Within r2SCAN meta-GGA, ZrPbO$_4$ (space group I4$_1$/a) (remark: without LO-TO splitting) is found to have a highest zone-center phonon of 658 cm⁻¹.
Nb$_5$KTe$_8$ (space group C2/m) was studied in r2SCAN+rVV10, for the best-conducting or the mean polarisation (remark: above a zero of ε1 at 0.50 eV that is too damped to count), where its energy of the lowest plasmon for the best-conducting or the mean polarisation equals 17.50 eV.